With GGA-PBEsol, we obtain for orthorhombic CaInSn₄ in Immm an electronic density of states near the Fermi level (within about 0.2 eV) of 0.477 states/eV per atom.
With r²SCAN, we obtain for hexagonal MgZrSe₂ in P6₃/mmc a unit-cell parameter a of 3.736 Å, a length of lattice vector c of 13.38 Å, a ρ_calc of 5.613 g/cm3 and a nearest-neighbor distance averaged over all atoms of 2.710 Å.
Calculations on orthorhombic Pb₂CdSnTe₄ in Cmmm with rSCAN (remark: doubtful: it includes the strain energy of another functional's geometry) yield a ΔEf of -0.38 eV atom⁻¹.
Calculations on monoclinic SnGaSiN₃ in Cc with MACE-MPA-0 (machine-learned potential) yield a bulk modulus K of 110 GPa.
With HSE, we obtain for orthorhombic LiLa₂O₃H in Immm a theoretical Eg (direct) of 3.999 eV and a hole effective mass mh* harmonically averaged over directions of 0.894 m0.
Calculations on tetragonal Ge₂Sn₂STe₃ in P4mm with PET-OMat-S (machine-learned potential) yield a ΔEf of -0.19 eV atom⁻¹.
Calculations on Mg2Y3 in P4/mmm (at 4.5 GPa) with GGA-PBEsol (remark: doubtful) yield a n(193 nm) of 1.198.
Calculations on orthorhombic BeZnSi₂P₄ in Aem2 with GGA-PBEsol yield a total-energy difference E − E(ordered I4̄) of 38.86 meV atom⁻¹.